| Formula | Case | Method | Ti(central)–N(leaving) bond length [Å] | Modulus of the imaginary frequency ω_i [cm-1] | Titanium–fluorine separation along the forming bond [Å] | Entering group–reaction centre–leaving group angle [deg] |
|---|---|---|---|---|---|---|
| the first transition state in the aqueous cleavage of the Ti-N bond of Ti(OH)3-NHTi(OH)3 (a cluster model of the oxidised surface of a nitride of Ti) by HF2⁻ with NH4⁺ | 3 further explicit waters, etchant at 1 mol/L, its parts already together, a path on which the metal first binds the new group; at this point: Ti-F forms | B3LYP-D4/C-PCM | 2.117 | 55 | 2.654 | 94 |